formula  space group  system  method  result
Au$_2$AlGaS$_4$  I$\bar{4}$  -  r²SCAN+rVV10  theoretical minimum direct band gap 0.830 eV
Sr$_3$AsBi  Pmmn  -  DFT-LDA  theoretical band gap 0.67 eV
Cu2CdSiS3Se  Cm  -  DFT (PBEsol)  hole conductivity effective mass (directional harmonic mean) 0.412 m0; shear modulus (VRH average) 29.36 GPa; Hill-averaged Young's modulus 78.62 GPa; ν$_H$ 0.339; longitudinal wave speed c$_L$ in a polycrystal 5.043 km s⁻¹
Cs2Be2PAs  P-6m2  -  SOGGA11-X  theoretical minimum direct band gap 2.821 eV
RhCu$_2$Al$_4$  I4/mmm  -  r2SCAN meta-GGA  phonon-limited basal-plane resistivity at 300 K 12.40 μΩ·cm; ρ$_c$ (phonon-limited, 300 K) 11.85 μΩ·cm; electron-phonon coupling strength λ 0.413; electron mean free path at 300 K 10.27 nm
SnS$_2$  R$\bar{3}$m  +3% uniaxial strain along [1-100]  r²SCAN+D3(BJ)  average Poisson strain -0.784 %
Nb$_2$TiSnS$_8$  P$\bar{1}$  -  r²SCAN+D3(BJ)  average DOS within approximately ±0.4 eV of the Fermi level 0.422 states/eV per atom
LiCd$_2$GaS$_4$  I$\bar{4}$2m  -  AM05  effective mass of electrons 0.21 m0